Simulation summary

r²SCAN run on Fe4PdNi5 (Pmmm) finished: net magnetic moment μ = 1.5 μ_B/atom
r²SCAN run on Ba3Ni2O6 (I4/mmm) finished: net magnetic moment μ = 0.2 μ_B/atom
r²SCAN run on MnCoNi2(100) surface (I4/mmm), 5.2 Å film finished: net magnetic moment μ = 1.8 μ_B/atom
rev-vdW-DF2 run on MoVPt2Se8 (P2) finished: net magnetic moment μ = 0.1 μ_B/atom